rVV10 gives ordered Cd0.5Hg0.5Se0.5Te0.5 (#187) a formation energy of -0.2 eV per atom.
DD-r2SCANH+SOC gives BaYCuSe3 (#63) a computed smallest direct gap of 2.326 eV.